compound; symmetry; system; theory; quadrupole coupling eQVzz/h of ²⁷Al [MHz]; net spin on the atom (in its Voronoi cell) [electrons]
wurtzite AlN; P63mc; Y on Al's site next to a vacancy of N, charge +2, spin 1/2, about Cs symmetry, nucleus: Al with 4 N at 1.88 to 1.94 Å, 2.95 Å from the atom with the most spin, mean of 2 alike; r2SCAN on HSE06 geometries; 3.82; 0.004